First-principles data

We ran r2SCAN meta-GGA on a neutral N vacancy (site 4 of 6) in TiNb2V3N6 (space group P1) (36-atom cell, from the pure elements) (remark: doubtful: it includes the strain energy of another functional's geometry) and found that its formation energy is 1.9 eV. When a neutral Ti(Nb) center (6-fold site) in ZnTiNb2O8 (space group No. 3) (24-atom cell, from the pure elements) is calculated with r²SCAN+D3(BJ)-ATM, the formation energy is 1.3 eV. When a neutral F(i) center in Ga5AlN6 (space group No. 21) (24-atom cell, from the pure elements) is calculated with GGA-PBEsol, the formation energy is 1.3 eV. When a neutral Va(Sb) center (site 2 of 3) in Ga7P4Sb3 (space group No. 8) (42-atom cell, from the pure elements) is calculated with GGA-PBEsol (remark: doubtful), the formation energy is 2.0 eV. We ran PET-OMat-S (machine-learned potential) on a neutral Ge vacancy (site 2 of 4) in Co3NiGe8 (space group C2) (36-atom cell, from the pure elements) and found that its formation energy is 1.3 eV. We ran BLYP on a neutral S(Te) center in Cd2HgS2Te (space group No. 44) (30-atom cell, from the pure elements) (remark: doubtful: it includes the strain energy of another functional's geometry) and found that its formation energy is -0.6 eV. When a neutral As(i) center in Sc3CAs (space group No. 63) (30-atom cell, from the pure elements) is calculated with r2SCAN meta-GGA, the formation energy is 1.4 eV. When a neutral Va(Au) center in V2NiAu (space group No. 123) (32-atom cell, from the pure elements) is calculated with PET-OMat-S (machine-learned potential), the formation energy is 2.5 eV. When a neutral Ge(i) center in SnGe13 (space group No. 1) (28-atom cell, Sn-rich) is calculated with HSE06 hybrid DFT (remark: doubtful: it includes the strain energy of another functional's geometry), the formation energy is 4.0 eV. When a neutral Sn(i) center in Nb4B2SnP (space group No. 187) (32-atom cell, from the pure elements) is calculated with SOGGA (remark: doubtful: it includes the strain energy of another functional's geometry), the formation energy is 6.0 eV. We ran r2SCAN meta-GGA on a neutral H(i) center in Sc2PBi (space group No. 166) (28-atom cell, from the pure elements) and found that its formation energy is 0.7 eV. When a neutral P(i) center in In2Ga3P4As (space group No. 44) (30-atom cell, from the pure elements) is calculated with mBEEF (remark: doubtful: it includes the strain energy of another functional's geometry), the formation energy is 3.1 eV. We ran HSE06+D3(BJ) on a neutral Sn(Hf) center in HfSnS2Te2 (space group No. 156) (24-atom cell, from the pure elements) (remark: doubtful: it includes the strain energy of another functional's geometry) and found that its formation energy is 3.5 eV. We ran SevenNet-l3i5 (machine-learned potential) on a neutral Va(Ru) center (site 1 of 3) in Y4Ru3Rh (space group No. 123) (32-atom cell, from the pure elements) and found that its formation energy is 0.4 eV. When a neutral Ru(Al) center in TiRu3Al2 (space group No. 123) (24-atom cell, from the pure elements) is calculated with optB86b-vdW (remark: doubtful: it includes the strain energy of another functional's geometry), the formation energy is 2.1 eV. When a neutral As(Te) center in IrAsTe (space group No. 14) (24-atom cell, from the pure elements) is calculated with HSE06 hybrid DFT (remark: doubtful: it includes the strain energy of another functional's geometry), the formation energy is 0.7 eV. When a neutral Mg vacancy (next to 10 Mg and 2 Ni) in Mg14NiSn (space group P-6m2) (32-atom cell, from the pure elements) is calculated with r2SCAN meta-GGA (remark: doubtful: it includes the strain energy of another functional's geometry), the formation energy is 0.6 eV. We ran r²SCAN+rVV10 on a neutral Al(Hf) center in Hf2PdNi3Al2 (space group No. 115) (32-atom cell, from the pure elements) and found that its formation energy is 0.4 eV. When a neutral Li(i) center in Sr2Au2PAs (space group No. 187) (24-atom cell, from the pure elements) is calculated with vdW-DF3-opt2, the formation energy is 1.3 eV. We ran PET-OMAD-S+D3(BJ) (machine-learned potential) on a neutral Ga(In) center (site 4 of 5) in In5GaSe6 (space group No. 156) (36-atom cell, from the pure elements) and found that its formation energy is -0.1 eV. When a neutral C interstitial in CaY3Ag4 (space group P4/mmm) (32-atom cell, from the pure elements) is calculated with GGA-PBEsol, the formation energy is 0.8 eV. When a neutral Te-on-Ge antisite (site 1 of 3) in SnGeTe2 (space group C2) (36-atom cell, from the pure elements) is calculated with SevenNet-0 (machine-learned potential), the formation energy is 0.5 eV. We ran r2SCAN meta-GGA on a neutral Va(Nb) center in NbRuCoNi (space group No. 47) (32-atom cell, from the pure elements) (remark: doubtful) and found that its formation energy is 3.7 eV. When a neutral O(i) center in Pd3Cu5 (space group No. 65) (32-atom cell, Pd-rich) is calculated with HSE06 hybrid DFT (remark: doubtful: it includes the strain energy of another functional's geometry), the formation energy is 0.9 eV. When a neutral La-on-Mn antisite in La2MnIr3 (space group R-3m) (24-atom cell, from the pure elements) is calculated with r²SCAN+rVV10, the formation energy is 1.2 eV. We ran r2SCAN meta-GGA on a neutral Cu(Si) center in LuCu2Si2 (space group No. 139) (25-atom cell, from the pure elements) and found that its formation energy is 1.1 eV. When a neutral Te(Se) center (next to 2 Hf and 1 Ta) in HfTaSe2Te2 (space group No. 2) (24-atom cell, from the pure elements) is calculated with HSE06+D3(BJ) (remark: doubtful: it includes the strain energy of another functional's geometry), the formation energy is 0.7 eV. When a neutral Va(F) center (site 3 of 3) in AgRhF5 (space group No. 15) (28-atom cell, from the pure elements) is calculated with r2SCAN meta-GGA, the formation energy is 3.2 eV. When a neutral C(i) center in Bi4As3 (space group No. 166) (28-atom cell, Bi-rich) is calculated with SevenNet-0 (machine-learned potential), the formation energy is 3.0 eV. We ran MS-PBEl on a neutral C vacancy (site 2 of 2) in Ti5C4O (space group R-3m) (40-atom cell, from the pure elements) (remark: doubtful: it includes the strain energy of another functional's geometry) and found that its formation energy is 0.8 eV. We ran SevenNet-0 (machine-learned potential) on a neutral Br vacancy in RbBrCl2 (space group P63/mmc) (32-atom cell, from the pure elements) and found that its formation energy is 0.4 eV. We ran GGA-PBEsol on a neutral Va(Cr) center in Cr4SnSe8 (space group No. 216) (26-atom cell, from the pure elements) and found that its formation energy is 1.9 eV.